DFT results

We ran PBEsol+U on Fe_Mn in a sheet of Mn2NiO8 (1 of 6 replaced) and found that its work function φ is 7.36 eV.
We ran vdW-DF3-opt1 on a (100) slab of orthorhombic NbNiGe (Pnma) (12.5 Å slab) and found that its work function φ is 4.94 eV.
We ran r2SCAN on a (010) slab of orthorhombic SnSeTe (Pnma) (4.0 Å slab) and found that its work function φ is 5.35 eV.
We ran r2SCAN on a (100) slab of orthorhombic WPt3 (Pmmn) (9.1 Å slab) and found that its work function φ is 5.37 eV.